Calculated properties

## ScIn2Al3N6 (#156)
PBE0 results
remark: doubtful: it includes the strain energy of another functional's geometry
energy of mixing from InAlN2 and ScAlN2 in the P3m1 structure: 2.205 meV/atom